First-principles data

Q: What does PBEsol give for Ca2O4V (Pbam) (ferromagnetic)?
A: The computed band gap is 0.18 eV.